First-principles data

formula; space group; theory; result
Ba3Pd4As4; C2/m; r2SCAN; C46 4.7 GPa
orthorhombic lanthanum yttrium sulfide; Pnma; r2SCAN+rVV10; "C11 153 GPa; C12 54.3 GPa; C13 61.4 GPa; C22 97.7 GPa; C23 45.5 GPa; C33 94.9 GPa"
tetragonal BeCaPF; P4/nmm; r2SCAN; "C11 179 GPa; C12 33.1 GPa; C13 44.7 GPa; C33 126 GPa; C44 47.4 GPa; C66 39.6 GPa"
MnRh3In2; P-3m1; r2SCAN; "C11 290 GPa; C12 118 GPa; C13 111 GPa; C33 300 GPa; C44 71.5 GPa; C14 -19.6 GPa"